Computed values

rev-vdW-DF2 gives the (10-10) surface of Mg3Y3AuCu2 (P-62m, No. 189) (6.4 Å thick) (remark: doubtful: it includes the strain energy of another functional's geometry) an E_surf of 1.28 J m-2.
DFT (PBEsol) gives Al substituting for Zn in SrNiCuZn (R3m) (1 in 8) a density of states N(E) averaged over approximately EF ± 0.4 eV of 0.506 states/eV per atom.
hybrid DFT (HSE06) predicts that Nb4ZnSnC2 (P-6m2) has a density of states N(E) averaged over approximately EF ± 0.4 eV of 0.398 states/eV per atom.
HSEsol predicts that Sr2Ag4BiSb3 (C222, No. 21) has a density of states N(E) averaged over approximately EF ± 0.4 eV of 0.206 states/eV per atom.